Computed values

formula & case & method & remark & site-averaged interlayer electrostatic potential difference φ$_{upper}$ − φ$_{lower}$ [mV] \\
\hline
antiparallel bilayer of Bi2SeTe2 in AbCaB CbAcB stacking & anion positions in capital letters, lowest atomic plane first & HSE06 on r2SCAN+rVV10 geometries & not checked against measurements & 37.7 \\